First-principles data

## amorphous InGaZnO4, O atom (bonded to 2 In, 1 Ga and 1 Zn; 2.62 Å from the defect) at interstitial H (charge -1; as a hydroxyl; nearest metals Zn at 2.4 Å, Ga at 2.4 Å, Zn at 2.5 Å, In at 2.7 Å and In at 2.8 Å)
r²SCAN results
remark: such values missed their lab check; a learned potential made the glass; metals trap two of the electrons, and in HSE06 such forms are almost never as stable as charge +1
¹⁷O C_Q: 2.72 MHz
electric-field-gradient (EFG) asymmetry η: 0.69